[r²SCAN+rVV10] pristine Cu(111), inhibitor layer of 1,2-ethanedithiol (bound by ethanedithiol → C2H5S2* + ½ H2), 1.48 nm² cell, 0.7 molecules per nm²: mean interatomic distance of the S-Cu bonds to the surface = 2.29 angstrom, mean fragment charge (Bader) for the largest adsorbed piece of a molecule = -0.31 e, change in surface dipole moment per simulation cell from the uninhibited surface (positive when its positive end faces outward) = 0.61 e Å